Simulation summary

[HSE06 on r2SCAN geometries] underdense amorphous InGaZnO4 of density 5.24 g/cm³, O atom (bonded to 1 In and 2 Ga; 3.15 Å from the defect) at an O vacancy (charge +2; the missing O was bonded to 1 In, 1 Ga and 1 Zn; nearest metals In at 2.2 Å, Zn at 2.2 Å, Ga at 2.8 Å, Zn at 3.1 Å and In at 3.5 Å) (remark: such values missed their lab check; a learned potential made the glass; includes a lasting rearrangement of the glass): nuclear quadrupole coupling constant C_Q of ¹⁷O = 6.73 MHz